First-principles data

FeNiO2 (C2/m) by RPBE -> calculated band-gap energy 0.00 eV